substitutional Nb at a top-layer Si site of Co/Si-terminated CoSi$_{2}$(110) by RPBE on rescaled rev-vdW-DF2 geometries (remark: the same calculation in rev-vdW-DF2 missed its lab check on pure metals) => substitution energy (Nb taken from solid Nb, Si returned to solid Si) 0.80 eV, segregation energy (from the like site 3.8 Å deep, negative if this site is favored) 0.39 eV
previously adsorbate-free (110) face of GaAs loaded with 4.4 HCl per square nanometer, removal of one surface atom as GaCl(g), surface unit cell of 1.35 nm² by RPBE//r2SCAN+rVV10 (remark: not checked against measurements; an upper bound) => removal energy (at the easiest site found, with any ligands taken from the surface) 1.99 eV